Calculated properties

r2SCAN+rVV10 run on Sr2CdBi2 [No. 36] finished: calculated band gap = 0.38 eV
r²SCAN run on VCoPt [No. 44] finished: calculated band gap = 0.00 eV
r²SCAN run on PdTl6Pb [I4/m] finished: density = 11.31 g/cm³, energy above competing phases = 44 meV/atom, cohesive energy = 2.45 eV/atom, states at Fermi level = 0.54 per eV per atom
r²SCAN run on Hf3Co2Si3 [Cmcm] finished: volume = 15.0 Å³/atom